First-principles data

[py-sc-fermi, on r²SCAN's energies with HSE06's band edges] chalcopyrite magnesium germanium arsenide (remark: or less): log10 of the free electrons per cm³ at 300 K = 5.2
[py-sc-fermi, on r²SCAN's energies with HSE06's band edges] zinc silicate-II: log10 of the free electrons per cm³ at 300 K = 14.4, Fermi level at 300 K, below the conduction-band bottom = 0.26 eV, log10 of the dissolved donor atoms per cm³ = 16.6